## Mg_Ta substitutional defect in amorphous TaB2, mean over sites
PBEsol on r²SCAN geometries results
remark: not checked against measurements; a learned potential made the glass
E_sub (vs. bulk Mg and bulk Ta): 1.51 eV

## Mg_Si in TiSi(210) (top surface layer, Si/Ti-terminated), axes b < c < a
RPBE on rescaled rev-vdW-DF2 geometries results
remark: the same calculation in rev-vdW-DF2 missed its lab check on pure metals
energy to replace one silicon atom with magnesium using the elemental solids as reservoirs: 2.06 eV
segregation energy relative to the equivalent site 5.0 Å below the surface (negative if this site is favored): -0.55 eV

## H in place of one Rh atom 4.5 Å below the stepped Rh(211) surface, H sits at the side of the vacancy, whose formation is included
rev-vdW-DF2 results
remark: this method missed its lab check on pure metals
energy to substitute H for Rh, with H from ½ H2(g) and Rh returned to Rh(s): 1.84 eV

## Si-terminated (021) surface of C49-TiSi2 containing one Ni-on-Ti point defect at a depth of 1.3 Å, axes a < c < b, Ni relaxes off the site
RPBE on rescaled rev-vdW-DF2 geometries results
remark: the same calculation in rev-vdW-DF2 missed its lab check on pure metals; the real surface would probably be partly covered by its own adatoms
E_sub (Ni replacing Ti, vs. solid Ti and FM solid Ni): 1.72 eV
segregation energy relative to the equivalent site 4.5 Å below the surface (negative if this site is favored): -0.62 eV

## La_Ta substitutional defect in amorphous Ir45Ta55, mean over sites
PBEsol on r²SCAN geometries results
remark: not checked against measurements; a learned potential made the glass; only 2 sites gave a value
E_sub (vs. bulk La and bulk Ta): 2.83 eV

## Si-terminated ZrSi2(021) surface with one Si atom at 5.6 Å depth replaced by Ga, axes c < a < b
RPBE on rescaled rev-vdW-DF2 geometries results
remark: the same calculation in rev-vdW-DF2 missed its lab check on pure metals
energy change on replacing one silicon atom with gallium drawn from gaseous GaH3 less 3/2 H2, the removed atom going to solid silicon: -0.85 eV

## Ru at one Ti site 4.2 Å deep in the TiN(100) slab
rev-vdW-DF2 results
remark: this method missed its lab check on pure metals
energy to replace one titanium atom with ruthenium using the elemental solids as reservoirs: 5.31 eV

## single Mn dopant replacing a host atom 4.4 Å under the Ru(10-11) surface
RPBE on rescaled rev-vdW-DF2 geometries results
remark: the same calculation in rev-vdW-DF2 missed its lab check on pure metals
substitutional defect formation energy E_f (μ_Mn from the isolated atom, μ_Ru from the elemental solid): -3.21 eV

## Mg_Ta defect at a depth of 3.3 Å in N-terminated ε-TaN(10-11)
RPBE on rescaled rev-vdW-DF2 geometries results
remark: the same calculation in rev-vdW-DF2 missed its lab check on pure metals
energy to replace one tantalum atom with magnesium using the elemental solids as reservoirs: 1.84 eV

## substitutional Mg at the Ti site 3.8 Å below the Si/Ti-terminated Ti5Si3(0001) surface
RPBE on rescaled rev-vdW-DF2 geometries results
remark: the same calculation in rev-vdW-DF2 missed its lab check on pure metals
energy to replace one titanium atom with magnesium using the elemental solids as reservoirs: 1.61 eV

## Ti_W substitutional defect in amorphous W50Si20N30, mean over sites
r2SCAN results
remark: not checked against measurements; a learned potential made the glass
E_sub (vs. bulk Ti and bulk W): -2.07 eV

## Re_Ti substitutional defect in amorphous Ti47N33O20, mean over sites
r2SCAN results
remark: not checked against measurements; a learned potential made the glass
E_sub (vs. bulk Re and bulk Ti): 3.79 eV

## Si-terminated Mo3Si(110) surface with one Si atom at 3.2 Å depth replaced by Ir
r²SCAN+rVV10 on rescaled rev-vdW-DF2 geometries results
remark: the same calculation in rev-vdW-DF2 missed its lab check on pure metals
energy to replace one silicon atom with iridium using the elemental solids as reservoirs: 1.14 eV

## substitutional Ta at a lattice site 5.2 Å below the ferromagnetic Ni(100) surface
rev-vdW-DF2 results
remark: this method missed its lab check on pure metals
E_f(Ta_Ni) vs. solid Ta and FM bulk Ni: -1.01 eV

## B on Ru's site in amorphous Ru46W28N26, mean over sites
RPBE on r²SCAN geometries results
remark: not checked against measurements; a learned potential made the glass; only 2 sites gave a value
E_sub (vs. bulk B and bulk Ru): -0.13 eV

## W-site V in amorphous W4N, mean over sites
PBEsol on r²SCAN geometries results
remark: not checked against measurements; a learned potential made the glass
E_sub (vs. bulk V and bulk W): -0.57 eV